Calculated properties

[PBEsol] orthorhombic molybdenum monocarbide [Immm], (0 0 1) surface: surface energy γ = 2.43 J m-2
[r2SCAN] Si5As3H [P-3m1]: enthalpy of formation = -0.05 eV atom⁻¹
[r2SCAN] Nb11RuSi24 [C222]: mean atomic volume = 15.1 A^3/atom
[r2SCAN] orthorhombic yttrium(III) nitride [Cmmm]: magnetization M = 0.00 μ_B/atom
[a learned potential, on a structure that the potential relaxed and DFT didn't] rhombohedral Zn6Er3Si2 [R-3m]: V_MLIP (MLIP-relaxed geometry, not DFT-relaxed) = 18.24 A^3/atom, ΔEf with both energy and relaxation from an ML potential instead of DFT = -0.438 eV atom⁻¹, MLP-predicted formation energy with respect to competing phases for a structure relaxed by the MLP only, without DFT = 43 meV/atom
[r2SCAN] tetragonal W2NdLiO8 [I-4]: theoretical density = 6.88 g/cm³, energy relative to competing phases = 21 meV/atom
[r2SCAN] PdInGa [F-43m], (110) surface: electron work function = 4.38 eV
[r2SCAN] tetragonal ThLa4O5Te3 [P4/nmm]: theoretical density = 7.13 g/cm³, energy relative to competing phases = 28 meV/atom, cohesion energy = 6.49 eV atom⁻¹
[r2SCAN+rVV10] ZnAl6As4Se4 [I-4m2]: theoretical density = 3.99 g/cm³, cohesion energy = 3.91 eV atom⁻¹
[r2SCAN] triclinic Hf2CuGd4O12 [P-1]: magnetization M = 0.05 μ_B/atom
[r2SCAN] rhombohedral Au3AsS3 [R3c]: magnetization M = 0.00 μ_B/atom
[r2SCAN] Ti3Au3C2 [R-3m]: bulk modulus = 172 GPa